Calculated properties

r²SCAN+rVV10 predicts that NbWTe₄ (space group Cm, monoclinic) has a DOS near E_F (about ±0.4 eV) of 0.442 states/eV per atom.